Computed values

Task: estimate the r²SCAN result for RbLi2InCl6 (space group R-3, no. 148).
Answer: mean electronic relative permittivity 2.485, long-wavelength refractive index (mean over directions) 1.576 and birefringence (extraordinary less ordinary index) -0.095

Q: What does HSEsol give for ZrAl7 (space group Fm-3m, no. 225) (remark: doubtful)?
A: The density of states within about 0.2 eV of the Fermi level is 0.482 states/eV per atom.